Formula	Space group	Theory	Computed fundamental gap including spin–orbit effects [eV]
AgMg₂InS₄	Cm	derived from HSE06 and from r2SCAN's bands fitted to HSE06's (with spin-orbit coupling)	1.70